DFT-r2SCAN predicts that Cl8Li2MnNa4 in I4/mmm has a maximum site-projected spin moment of 4.464 μ_B.
DFT-r2SCAN predicts that a N_i (q = 0) center in Hf2N2O in I4/mmm (25-atom cell) (remark: doubtful) has a maximum site-projected spin moment of 0.442 μ_B.
PBE+U gives Cd2Mn3O8 in P63mc a maximum site-projected spin moment of 3.124 μ_B.
PW91 gives a V_Ga (q = 0) center (site 2 of 3) in ordered In0.25Ga0.75As0.5Sb0.5 in P3m1 (under +1.6% of biaxial strain in the (0001) plane, 32-atom cell) a maximum site-projected spin moment of 0.064 μ_B.
DFT-PBEsol predicts that a (100)-oriented O4RuTi surface in Cmmm (6.5 Å film) (remark: doubtful) has a maximum site-projected spin moment of 0.115 μ_B.
revPBE gives a Pb_Li center in cubic cesium lithium molybdate (1 in 4) a maximum site-projected spin moment of 0.139 μ_B.
r2SCAN+rVV10 gives a 2D sheet of α-titanium trichloride (1 layer) a maximum site-projected spin moment of 0.893 μ_B.
DFT-r2SCAN predicts that Co2AlO4 in Fd-3m has a maximum site-projected spin moment of 2.904 μ_B.